Calculated properties

Formula & Space group & Functional & Result \\
\hline
RbNbNiS$_3$ & #11 & r2SCAN & λ at the reflectance dip 480 nm; dip reflectivity R$_{dip}$ 26 % \\
ScCr2Te4 & C2/m & r²SCAN+rVV10 & NN Cr–Te separation 2.72 Å; NN Sc–Te separation 2.89 Å \\
Y$_5$Ag$_4$Zn & #123 & r2SCAN & PDOS(E$_F$) of yttrium 4d orbitals per eV per atom of Y 0.84; PDOS(E$_F$) of silver 4d orbitals per eV per atom of Ag 0.054; PDOS(E$_F$) of zinc 3d orbitals per eV per atom of Zn 0.016 \\
TaV$_2$Se$_6$ & #12 & r²SCAN+rVV10 & net magnetization 0.17 T; spin polarization P at the Fermi energy 50 % \\
La$_3$Rh$_2$Sn$_7$ & #65 & r2SCAN & cell volume per atom 26 Å³/atom \\
Pd$_{13}$S$_3$ & #227 & r2SCAN & unscreened Drude plasma energy 2.85 eV; negative of the ratio of the real to the imaginary part of the permittivity at 633 nm 0.20; solar absorptivity of the opaque material 39 %; light transmittance τ$_v$ of a 10 nm layer 28 %; average imaginary part of the interband relative permittivity (800–2500 nm) 47 \\
ZnAs2O4 & P21/c & r²SCAN + SOC & energy separation of the spin-split valence bands 0.00 meV; linear spin-splitting coefficient for holes 0.00 eV Å; energy separation of the spin-split conduction bands 0.00 meV; SOC-induced spin-splitting parameter α (conduction band) 0.00 eV Å \\
CrIr2Zn2 & I4/mmm & r2SCAN & g(E$_F$) 0.31 per eV per atom \\
ZrNi$_6$Zn$_5$ & #10 & r2SCAN & elastic constant C$_{46}$ 22.2 GPa \\
Tl3Pb2NbS6 & C2/m & HSE06 & theoretical minimum direct energy gap 1.16 eV; theoretical electronic band gap E$_g$ with SOC included 1.08 eV; theoretical lowest direct energy gap with spin–orbit effects 1.12 eV \\
Ca$_2$Ni$_3$Ga$_2$ & #12 & r2SCAN & zz component of the Ca electric-field-gradient tensor in its principal axis system 3.44 ×10²¹ V/m²; asymmetry parameter of the electric field gradient at Ca 0.99; size of the Ca NMR quadrupolar coupling C$_Q$ 3.39 MHz; frequency of the uppermost Ca NQR line 0.650 MHz; zz component of the Ga electric-field-gradient tensor in its principal axis system 7.57 ×10²¹ V/m²; asymmetry parameter of the electric field gradient at Ga 0.64 \\
K$_4$HfO$_4$ & #2 & r2SCAN & effective mass of holes at 9° to the ac-plane normal 10 m0; m$_h$ at 21° to [100] 12 m0; hole effective mass m$_h$* at 8° to the [10$\bar{1}$] axis 27 m0 \\